DFT results

La3Au2Ge2 in No. 12 was studied in r2SCAN, where its states at Fermi level with spin-orbit coupling equals 0.85 per eV per atom.
Within r2SCAN, Cu2MnSn3S8 in No. 166 is found to have a states at the Fermi level per eV per atom of its element (Cu 3d) of 0.006, a states at the Fermi level per eV per atom of its element (Mn 3d) of 0.029, a states at the Fermi level per eV per atom of its element (Sn 5s) of 0.002, a states at the Fermi level per eV per atom of its element (Sn 5p) of 0.00 and a states at the Fermi level per eV per atom of its element (S 3p) of 0.008.
Within r2SCAN, Sr3Ga3Al in No. 12 is found to have a nearest neighbours (Ga–Ga) of 2.57 Å, a nearest neighbours (Ga–Al) of 2.69 Å and a nearest neighbours (Sr–Ga) of 3.25 Å.
Ba3YZn4 in No. 123 was studied in r2SCAN, where its electrons per atom (filled shells, Ba 5p) equals 6.0, its band centre from the Fermi level (filled shells, Ba 5p) equals -14.08 eV, its electrons per atom (filled shells, Y 4d) equals 2.7, its band centre from the Fermi level (filled shells, Y 4d) equals -1.51 eV, its electrons per atom (filled shells, Zn 3d) equals 10 and its band centre from the Fermi level (filled shells, Zn 3d) equals -7.21 eV.
Within r2SCAN, La2Zn6Ga3 in No. 189 is found to have an electrons per atom (filled shells, Ga 4s) of 1.4, a band centre from the Fermi level (filled shells, Ga 4s) of -6.49 eV, an electrons per atom (filled shells, Ga 4p) of 3.0 and a band centre from the Fermi level (filled shells, Ga 4p) of -2.29 eV.
K2LiHoCl6 in P21/c was studied in r2SCAN+rVV10, where its electron density of states mass equals 7.6 m_e, its effective density of conduction states at 300 K equals 5.2e+20 per cm³, its distance to the next conduction band equals 0.00 eV, its hole mass equals 6.1 m_e, its hole density of states mass equals 13 m_e and its effective density of valence states at 300 K equals 1.2e+21 per cm³.
Within r2SCAN, Ta2Fe3Ir in No. 194 is found to have a formation energy of -0.2 eV per atom.
Hf2CrMn3 in R-3m was studied in r2SCAN, where its nearest neighbours (Cr–Mn) equals 2.50 Å and its nearest neighbours (Hf–Mn) equals 2.91 Å.
Within r2SCAN, CaLa2TiO6 in No. 14 is found to have an electron effective mass of 2.40 electron masses.
Rb2TlInSe4 in I-4 was studied in r2SCAN+rVV10, where its field gradient Vzz (Se) equals -23.9 ×10²¹ V/m² and its field gradient's asymmetry (Se) equals 0.98.
Cs2RbHfOF5 in No. 107 was studied in r2SCAN, where its energy above hull equals 16 meV/atom, its cohesive energy equals 4.94 eV/atom, its density equals 5.02 g/cm³ and its formation energy with spin-orbit coupling equals -3.371 eV/atom.
SrRh2H7 in Cmmm was studied in r2SCAN, where its interband ε2 (3 eV) equals 4.2 and its interband ε2 (5 eV) equals 3.2.
Within r2SCAN, EuCu6P2 in No. 123 is found to have a site moments (Eu) of 6.74 μB and a site moments (P) of -0.04 μB.
Within r2SCAN, YMgPt2 in No. 123 is found to have an electrons per atom (filled shells, Y 4d) of 2.1, a band centre from the Fermi level (filled shells, Y 4d) of -3.12 eV, an electrons per atom (filled shells, Pt 5d) of 9.2 and a band centre from the Fermi level (filled shells, Pt 5d) of -3.38 eV.
Pd4Zn2GaGe in P4/mmm was studied in r2SCAN, where its shear modulus equals 31.6 GPa, its Young's modulus equals 88.8 GPa, its Poisson ratio equals 0.41, its density equals 10.1 g/cm³, its hydrostatic bulk modulus equals 156 GPa and its universal anisotropy index equals 3.8.
ordered Ba0.5Ca0.5Te in No. 166 was studied in r2SCAN+rVV10, where its hole mass (in the ab plane) equals 0.69 m_e and its hole mass (along c) equals 0.45 m_e.